{"formula": "LaOsSiH2", "sg": "P63/mmc", "xc": "DFT (PBEsol)", "shear modulus [GPa]": 54, "Young's modulus [GPa]": 142}
{"formula": "hexagonal Mg₃AsN", "sg": "#194", "xc": "hybrid DFT (HSE06)", "calculated least direct gap [eV]": 0.34, "calculated band gap with spin-orbit coupling [eV]": 0.28}
{"formula": "ZnSe", "xc": "r2SCAN+rVV10", "calculated band gap [eV]": 1.85, "measured": "band gap = 2.7 eV (p-type)"}
{"formula": "L12 NbRh₃", "xc": "DFT (r2SCAN)", "mean energy of a set of vacancies [eV]": 2.60}
{"formula": "orthorhombic Mn₂GeO₆", "sg": "#51", "xc": "hybrid DFT (HSE06)", "calculated band gap [eV]": 1.84}
{"formula": "hexagonal Ho₃Ac(OH)₁₂", "sg": "#174", "xc": "DFT (r2SCAN)", "volume [Å³/atom]": 9.1}
{"formula": "tetragonal MgZr₄O₉", "sg": "#82", "xc": "DFT (r2SCAN)", "formation energy [eV/atom]": -3.61}
{"formula": "monoclinic Pd₅Hg", "sg": "#12", "xc": "DFT (LDA)", "volume [Å³/atom]": 14.9}
{"formula": "Li3Mg2Be2Al3S10", "sg": "P21", "xc": "DFT (r2SCAN)", "magnetic moment [μB/atom]": 0.00}
{"formula": "(213)-oriented tetragonal TiTaAl₂ surface", "sg": "#139", "xc": "DFT (r2SCAN)", "work function [eV]": 4.09}
{"formula": "orthorhombic Ni₇AlP", "sg": "#47", "xc": "DFT (r2SCAN)", "volume [Å³/atom]": 11.1}
{"formula": "hexagonal Ac₂TeS₂", "sg": "#194", "xc": "r2SCAN+rVV10", "magnetic moment [μB/atom]": 0.00}